Calculated properties

HSE06 run on K6O2Se (P-31m), (11-20) surface, 6.9 Å film finished: theoretical smallest direct gap = 1.688 eV